Calculated properties

formula; system; method; remark; ¹⁷O C_Q [MHz]
a-InGaZnO4 (cooling rate 270 K/ps); O atom (bonded to 1 In and 2 Ga at 1.80 to 2.05 Å), defect-free, quenched sample 4; LAK on r2SCAN geometries; "such values missed their lab check; a learned potential made the glass"; 4.06